Simulation summary

Formula	Symmetry	System	Functional	Result	lab value
AgCuCdSnSeS₃	P1	-	hybrid DFT (HSE06)	cell volume per atom 23.9 A^3/atom	-
indium aluminum nitride (InAlN₂)	P3m1	biaxial ε_∥ = +0.5%, (112̄0) plane	hybrid DFT (HSE06)	computed VBM–CBM gap 2.02 eV	Al0.5In0.5N (alloy, wurtzite, P63mc): optical gap 2.56 eV (film, sputtered on sapphire, degenerate n-type 10^20-10^21 cm-3, Burstein-Moss shifted)
HfS3	P21/m	+2% uniaxial strain along [100]	rVV10	computed VBM–CBM gap 1.18 eV	unstrained HfS3 (ZrSe3 type, P21/m): optical gap 2.8 eV (optical absorption)
B₇P₂Bi₃Sb₂	R3m	external pressure of 5 GPa	Hartree-Fock	computed direct gap E_g,dir 6.253 eV	-